DFT results

- orthorhombic Rb2MgI3Cl in Immm: r2SCAN+D3(BJ)-ATM cell volume per atom 38.1 A^3/atom
- tetragonal CsRbLi2Te2 in P4mm: GGA-PBEsol lowest optical-branch frequency at the BZ center (negative for an imaginary mode) 52.94 cm^-1, average high-frequency dielectric constant 4.715, isotropically averaged refractive index n(λ → ∞) 2.171, double refraction (ne − no) -0.101
- monoclinic Ga3AlNAs3 in Pm, -0.5% (001) biaxial strain: GGA-PBEsol (remark: without LO-TO splitting) maximum zone-center phonon frequency (no LO-TO splitting) 516 cm^-1
- tetragonal HfNbSn in I4/mmm: GGA-PBEsol enthalpy of formation -0.35 eV/atom
- Y3Ru2Pt in P4/mmm: HSE calculated E_gap 0.00 eV
- trigonal CaTlSbBr6 in P312: GGA-PBEsol enthalpy of formation -1.27 eV/atom
- rhombohedral Zn2SeTe in R3m, +3% (0001) biaxial strain: Stillinger-Weber (force field) cell volume per atom 26.6 A^3/atom
- tetragonal BaAlGaSn2 in I-4m2: GGA-PBEsol enthalpy of formation -0.35 eV/atom